Calculated properties

r2SCAN with semicore states run on low-density a-InGaZnO₄ model with ρ = 4.75 g·cm⁻³, O atom (bonded to 2 In, 1 Ga and 1 Zn at 1.92 to 2.16 Å), non-defective cell, melt-quench realization 5 (remark: such values missed their lab check; a learned potential made the glass) finished: quadrupole coupling C_Q of ¹⁷O = -1.76 MHz
HSE06 on r2SCAN geometries run on amorphous In-Ga-Zn oxide (In:Ga:Zn = 3:1:1), O atom (bonded to 3 In; to 4 In without the defect; 3.96 Å from the defect) at interstitial H (charge -1; as a hydroxyl; nearest metals Ga at 2.3 Å, In at 2.5 Å, In at 2.5 Å, In at 2.8 Å and Ga at 2.9 Å) (remark: such values missed their lab check; a learned potential made the glass; it may ionize in a larger cell; metals trap two of the electrons, and in HSE06 such forms are almost never as stable as charge +1; includes a lasting rearrangement of the glass) finished: quadrupole coupling C_Q of ¹⁷O = 4.08 MHz
LAK on r2SCAN geometries run on amorphous In-Ga-Zn oxide (In:Ga:Zn = 5:1:3), O atom (bonded to 1 In and 3 Zn at 1.90 to 2.11 Å), defect-free, quenched sample 3 (remark: such values missed their lab check; a learned potential made the glass; the sign means little, as η is near 1) finished: quadrupole coupling C_Q of ¹⁷O = -1.73 MHz
DFT-r2SCAN run on amorphous In-Ga oxide (In:Ga = 1:1), O atom (bonded to 1 In and 2 Ga at 1.89 to 2.03 Å), defect-free, quenched sample 3 (remark: such values missed their lab check; a learned potential made the glass) finished: quadrupole coupling C_Q of ¹⁷O = 6.33 MHz, field-gradient asymmetry η = 0.38
LAK on r2SCAN geometries run on indium zinc oxide (amorphous, 2 In per 1 Zn), O atom (bonded to 2 In and 2 Zn at 2.01 to 2.19 Å), non-defective cell, melt-quench realization 1 (remark: such values missed their lab check; a learned potential made the glass) finished: quadrupole coupling C_Q of ¹⁷O = 3.83 MHz
LAK on r2SCAN geometries run on amorphous In-Zn oxide (In:Zn = 1:3), O atom (bonded to 2 In and 2 Zn; 3.24 Å from the defect) at an O vacancy (charge 0; the missing O was bonded to 2 In and 2 Zn; nearest metals Zn at 1.5 Å, In at 1.9 Å, In at 2.4 Å, Zn at 2.6 Å and Zn at 3.0 Å) (remark: such values missed their lab check; a learned potential made the glass; it may ionize in a larger cell; includes a lasting rearrangement of the glass) finished: quadrupole coupling C_Q of ¹⁷O = 1.06 MHz
r2SCAN with semicore states run on amorphous 2:2:1 indium-gallium-zinc oxide, O atom (bonded to 1 In, 1 Ga and 1 Zn at 1.83 to 2.21 Å), non-defective cell, melt-quench realization 3 (remark: such values missed their lab check; a learned potential made the glass) finished: quadrupole coupling C_Q of ¹⁷O = 5.75 MHz
HSE06 on r2SCAN geometries run on gallium zinc oxide (amorphous, 5 Ga per 1 Zn), O atom (bonded to 2 Ga and 1 Zn at 1.84 to 2.09 Å), non-defective cell, melt-quench realization 1 (remark: such values missed their lab check; a learned potential made the glass) finished: quadrupole coupling C_Q of ¹⁷O = 5.83 MHz